First-principles data

crystal, case, functional, remark, lowest principal static permittivity, middle principal static permittivity, highest principal static permittivity
Ruddlesden-Popper phase Sr3Ti2O7, "(001) film at +2% biaxial strain, space group Cmc21, the ideal Ruddlesden-Popper cell's axes a ≤ b, single domain at 0 K and fixed strain", LDA, "the same calculation in r2SCAN+rVV10 missed its lab check; functionals give different space groups; the cell is polar, so this may be a frozen ferroelectric's response", 22.9, 120, 166
perovskite cell of 4 SrTiO3 units with 1 of its strontium atoms replaced by barium, "(001) film at 0% biaxial strain, space group Pm, pseudocubic axes a ≤ b, single domain at 0 K and fixed strain", PBEsol, "the same calculation in r2SCAN+rVV10 missed its lab check; functionals disagree over twofold along one direction; for one orientation of the dopants; the cell is polar, so this may be a frozen ferroelectric's response; omits the quantum motion that keeps real SrTiO3 non-polar", 100, 219, 243
RP-phase Sr3Ti2O7 co-doped with 1 La at the Sr site and 1 Sc at the Ti site per 2 f.u., "lowest arrangement found, stress-free, space group P1, the ideal Ruddlesden-Popper cell's axes a ≤ b, single domain at 0 K and fixed strain", LDA, "the same calculation in r2SCAN+rVV10 missed its lab check; the cell is polar, so this may be a frozen ferroelectric's response", 23.7, 51.9, 76.0
rutile TiO2 with 1 Si for Ti in 8 formula units, "(001) film at +2% biaxial strain, space group C2, the ideal rutile cell's axes a ≤ b, single domain at 0 K and fixed strain", PBEsol, "the same calculation in r2SCAN+rVV10 missed its lab check; functionals disagree on how polar it is; the cell is polar, so this may be a frozen ferroelectric's response; undoped rutile TiO2 comes out much too soft", 70.2, 118, 128
a (001) superlattice of perovskite SrTiO3 and CaTiO3, "1 and 1 cation planes in turn, stress-free, space group Pmc21, pseudocubic axes a ≤ b, single domain at 0 K and fixed strain", LDA, "the same calculation in r2SCAN+rVV10 missed its lab check; the cell is polar, so this may be a frozen ferroelectric's response; omits the quantum motion that keeps real SrTiO3 non-polar", 118, 152, 221
(110)-oriented SrTiO3/BaZrO3 perovskite superlattice, "2 and 2 cation planes in turn, stress-free, space group P2, pseudocubic axes a ≤ b, single domain at 0 K and fixed strain", LDA, "the same calculation in r2SCAN+rVV10 missed its lab check; the cell is polar, so this may be a frozen ferroelectric's response; omits the quantum motion that keeps real SrTiO3 non-polar", 33.9, 56.8, 118
"TiO2 (anatase, 8 f.u. cell, 1 Sn in place of Ti)", "(001) film at +2% biaxial strain, space group P2, the ideal anatase cell's axes a ≤ b, single domain at 0 K and fixed strain", r2SCAN+rVV10 with PBEsol's Born charges and ε∞, this method missed its lab check; functionals disagree on whether it's polar, 25.0, 114, 119
rutile-phase TiO2 with 1 substitutional Zr on the Ti sublattice per 16-formula-unit supercell, "stress-free, space group Fmmm, the ideal rutile cell's axes a ≤ b, single domain at 0 K and fixed strain", LDA, the same calculation in r2SCAN+rVV10 missed its lab check; functionals disagree over twofold along one direction; functionals disagree on whether it's polar; undoped rutile TiO2 comes out much too soft, 254, 320, 610
rutile TiO2 with 2 Al for Ti and 1 O vacancy in 16 formula units, "lowest arrangement found, (110) film at -2% biaxial strain, space group Fmm2, the ideal rutile cell's axes a ≤ b, single domain at 0 K and fixed strain", r2SCAN+rVV10 with PBEsol's Born charges and ε∞, "this method missed its lab check; the rutile cell can't hold a distortion that may lower it; for one orientation of the dopants; the cell is polar, so this may be a frozen ferroelectric's response; undoped rutile TiO2 comes out much too soft", 34.0, 45.2, 107
Ruddlesden-Popper phase Sr4Ti3O10, "(001) film at +0.5% biaxial strain, space group Cmce, the ideal Ruddlesden-Popper cell's axes a ≤ b, single domain at 0 K and fixed strain", LDA, the same calculation in r2SCAN+rVV10 missed its lab check; functionals disagree on whether it's polar; its symmetry isn't settled, 33.9, 395, 461
"TiO2 (anatase, 8 f.u.) with Ti partially replaced by 2 In and 2 Ta", "most stable of the configurations tested, unstressed P-1 structure, axes as in ideal anatase with a ≤ b, single-domain constant-strain values at 0 K", PBEsol, the same calculation in r2SCAN+rVV10 missed its lab check, 15.0, 40.6, 51.8
superlattice of alternating rutile TiO2 and SnO2 layers in the (001) orientation, "5 and 1 cation planes in turn, stress-free, space group Cmcm, the ideal rutile cell's axes a ≤ b, single domain at 0 K and fixed strain", PBEsol, the same calculation in r2SCAN+rVV10 missed its lab check; the rutile cell can't hold a distortion that may lower it; a very soft mode makes the permittivity uncertain normal to the layers; undoped rutile TiO2 comes out much too soft, 60.4, 231, 415